DFT results

1. BaN2 (C2/c, no. 15): PBEsol bulk modulus 58 GPa
2. Pd5InAs (P4/mmm): r²SCAN bulk modulus 160 GPa
3. Fe3Ni (Cmmm, no. 65): r²SCAN bulk modulus 182 GPa
4. CaCu5-type LaNi5: r²SCAN bulk modulus 147 GPa [experiment: bulk modulus 127 GPa (hexagonal)]
5. Ag3Sb (Pmmn, no. 59): r²SCAN bulk modulus 84 GPa
6. P4Se5 (Pna2_1, no. 33): r²SCAN+D4 bulk modulus 13 GPa
7. vacancy-ordered double perovskite Cs2SnCl6: r²SCAN+rVV10 bulk modulus 16 GPa
8. B2 FeRh: r²SCAN bulk modulus 216 GPa
9. Y2SiS (I4_1/amd, no. 141): r²SCAN+rVV10 bulk modulus 81 GPa
10. ErVO3 (Pnma, no. 62): r²SCAN bulk modulus 206 GPa
11. FeGaGe (Fddd, no. 70): r²SCAN bulk modulus 84 GPa
12. FeCo5Ga2 (P4/mmm, no. 123): r²SCAN bulk modulus 189 GPa
13. FeGaSi (Fddd, no. 70): r²SCAN bulk modulus 133 GPa
14. TlSrF5 (C2/c): r²SCAN bulk modulus 86 GPa
15. BiGeSe (C2/m): r²SCAN+rVV10 bulk modulus 26 GPa
16. FeGa (R-3m): r²SCAN bulk modulus 129 GPa